{"formula": "Fe₂MnTa₃", "sg": "P4/mmm, No. 123", "xc": "r²SCAN", "ΔEf [eV atom⁻¹]": -0.07}
{"formula": "Fe₂O₇Ti₂", "sg": "Cm, No. 8", "xc": "r²SCAN+U", "ΔEf [eV atom⁻¹]": -2.55}
{"formula": "Cd₂LuYb", "sg": "Fm3̄m, No. 225", "xc": "r²SCAN", "ΔEf [eV atom⁻¹]": -0.36}
{"formula": "AgCNO", "sg": "Cmcm, No. 63", "xc": "r²SCAN+D4", "ΔEf [eV atom⁻¹]": 0.37}
{"formula": "Cs3Lu2Cl9", "sg": "P-3m1", "xc": "PBE", "ΔEf [eV atom⁻¹]": -2.23}
{"formula": "Ni₂S₄Zr", "sg": "I4₁/a, No. 88", "xc": "r²SCAN", "ΔEf [eV atom⁻¹]": -0.99}
{"formula": "Ag₉Ga₆Mg₅", "sg": "I4̄, No. 82", "xc": "PBE", "ΔEf [eV atom⁻¹]": -0.13}
{"formula": "AsKPt₄", "sg": "Cmcm, No. 63", "xc": "r²SCAN", "ΔEf [eV atom⁻¹]": -0.24}
{"formula": "AlAsCa₂FeO₃", "sg": "P4/nmm, No. 129", "xc": "r²SCAN", "ΔEf [eV atom⁻¹]": -2.46}
{"formula": "O₅SSi", "sg": "I2₁2₁2₁, No. 24", "xc": "HSE06", "ΔEf [eV atom⁻¹]": -1.87}
{"formula": "Tl4CdI6", "sg": "P4/mnc", "xc": "r²SCAN+rVV10", "ΔEf [eV atom⁻¹]": -0.74}
{"formula": "CoLiSe₂", "sg": "I4̄2d, No. 122", "xc": "r²SCAN+rVV10", "ΔEf [eV atom⁻¹]": -0.56}
{"formula": "F₃NRb₂Sr₂", "sg": "R3̄m, No. 166", "xc": "r²SCAN+rVV10", "ΔEf [eV atom⁻¹]": -2.52}
{"formula": "Co₈Fe₁₄ZnZr₆", "sg": "F4̄3m, No. 216", "xc": "r²SCAN", "ΔEf [eV atom⁻¹]": -0.15}
{"formula": "NaBaAlF6", "sg": "F-43m", "xc": "r²SCAN", "ΔEf [eV atom⁻¹]": -3.81}
{"formula": "Ag₂As₃Cs₃Sn", "sg": "P6̄2m, No. 189", "xc": "r²SCAN+rVV10", "ΔEf [eV atom⁻¹]": -0.41}